First-principles data

## wurtzite AlN (space group P63mc), C on N's site next to O on N's site, charge -1, spin 1/2, about Cs symmetry, nucleus: N with 4 Al at 1.87 to 1.90 Å, 1.9 Å from the atom with the most spin, mean of 2 alike
r2SCAN on HSE06 geometries results
remark: this charge is never the stable one; the sign means little, as η is near 1
e²Qq/h (¹⁴N): -0.17 MHz

## c-BN, carbon on the boron site paired with a vacancy on the boron sublattice, charge -1, spin 1/2, about Cs symmetry, nucleus: N with 4 B at 1.56 to 1.59 Å, 2.43 Å from the atom with the most spin
r2SCAN on HSE06 geometries results
e²Qq/h (¹⁴N): 0.06 MHz
Voronoi spin population of the atom: 0.037 electrons

## Si2N2O (space group Cmc21), C on N's site next to P on Si's site, charge -1, spin 1/2, about C1 symmetry, nucleus: N with 2 Si at 1.68 to 1.70 Å and 1 P at 1.86 Å, 1.86 Å from the atom with the most spin
r2SCAN on HSE06 geometries results
remark: this charge is never the stable one
e²Qq/h (¹⁴N): -2.24 MHz
Voronoi spin population of the atom: 0.195 electrons

## wurtzite GaN (space group P63mc), Al on Ga's site next to Mn on Ga's site, charge 0, spin 2, about Cs symmetry, nucleus: N with 1 Al at 1.87 Å, 2 Ga at 1.94 Å and 1 Mn at 2.02 Å, 2.02 Å from the atom with the most spin
r2SCAN on HSE06 geometries results
e²Qq/h (¹⁴N): -1.36 MHz
Voronoi spin population of the atom: 0.076 electrons